Calculated properties

1. hydroxylated (101) face of α-cristobalite SiO2 with 4.9 OH nm⁻² present as single silanols, band of the rock of CH3 bonded to Si (the 3rd highest in wavenumber of 3 such; one mode per cell) at the reacting site before the step O-SiMe3* + InMe3 → O-InMe2* + SiMe4 (earlier: SiMe3(NMe2) binds at O-H and loses NMe2 as HNMe2), supercell cross-section 1.6 nm²: DFT (PBEsol) (remark: such values missed their lab check in r2SCAN+rVV10; less sure, as it couples to atoms that were held) harmonic wavenumber 640 cm^-1
2. a-Si3N4 surface model with NH2 and NH terminations (areal densities of 4.3 and 4.3 nm⁻², respectively), band of the scissor of NH2 bonded to Si (4 modes per cell) at the reacting site before the step N-H* + HfCl4 → N-HfCl3* + HCl, supercell cross-section 1.2 nm²: r2SCAN+rVV10 (remark: such values missed their lab check in r2SCAN+rVV10; one small patch, and a learned potential made the glass) harmonic vibrational frequency (intensity-weighted average) 1551 cm^-1, vibrational wavenumber in the harmonic approximation with hydrogen exchanged for deuterium 1162 cm^-1
3. (-111) facet of monoclinic HfO2 hydroxylated to 2.3 terminal and 2.3 bridging OH sites per nm², band of the bend of OH bonded to two Hf (the highest in wavenumber of 4 such; one mode per cell) at the reacting site after the step O-HfCl3* + H2O → O-HfCl2(OH)* + HCl (earlier: HfCl4 binds at O-H and loses Cl as HCl), supercell cross-section 1.3 nm²: rev-vdW-DF2 (remark: such values missed their lab check in r2SCAN+rVV10; the product may have lower forms) harmonic wavenumber 802 cm^-1
4. Si(100)-(2×1)-H phase with all dimers doubly occupied as H–Si–Si–H, band of the O-C stretch of CH3 bonded to O (the lower in wavenumber of 2 such; one mode per cell) at the reacting site after the step Si-H* + Hf(OMe)4 → Si-Hf(OMe)3* + MeOH, supercell cross-section 1.2 nm²: rev-vdW-DF2 (remark: the product may have lower forms) harmonic wavenumber 1130 cm^-1